## Mg4TeSeS10 [P-1], at 2 GPa
r2SCAN results
mean density of states in a window of roughly ±0.4 eV centred on E_F: 0.199 states/eV per atom

## NbW3Se7Te [P3m1], uniaxial [1-100] strain of +3%, laterally clamped
r²SCAN+D3(BJ) results
mean density of states in a window of roughly ±0.4 eV centred on E_F: 0.235 states/eV per atom
energy relative to the unstrained structure: 9.431 meV/atom
tension-positive uniaxial stress: 4.713 GPa